ordered BaGe2.5Si1.5O9 [P-6, #174] | r2SCAN | formation energy per atom -2.47 eV/atom
BaBi2F8 [C2/m, #12] | an optimally tuned hybrid with spin-orbit coupling | theoretical energy gap 6.52 eV
Mg2TiIr3(100) surface [Cmmm, #65] | r2SCAN | WF 4.55 eV
ScSi3 [Cmcm, #63], interstitial Ne atom (Ne(i)) | r2SCAN (remark: with the framework broken) | binding energy of an extra neon atom to the host lattice -2.29 eV